DFT results

When MoB₂O₆ (C2) is calculated with r2SCAN, the switching barrier upper bound is 290 meV/atom, the polar well depth upper bound is 254 meV/atom, the ideal switching field upper bound is 178 MV/cm and the non-polar reference's energy above the crystal is 254 meV/atom. We ran r2SCAN on LiNH₂SO₃ (Pca2₁) and found that its switching barrier upper bound is 284 meV/atom, its polar well depth upper bound is 4.7 meV/atom and its non-polar reference's energy above the crystal is 4.7 meV/atom.